First-principles data

Silver diffusing interstitially in niobium [Im-3m, no. 229] was studied in RPBE on r2SCAN geometries (remark: not checked against measurements), where its solution energy at the highest saddle (against bulk Ag) equals 4.38 eV.